DFT results

Compound & Space group & Functional & Lowest optical phonon at the zone centre (negative if imaginary) [cm⁻¹] \\
\hline
YNi$_{2}$Zn$_{4}$ & No. 136 & MACE-MPA-0 (machine-learned potential) & 70.73 \\
Au$_{2}$InSn & No. 59 & DFT-PBEsol & 31.93 \\